Computed values

* CmS2 (P21/m), ε_[001] = -1.6%, uniaxial: PBEsol net magnetic moment μ 0.00 μB per atom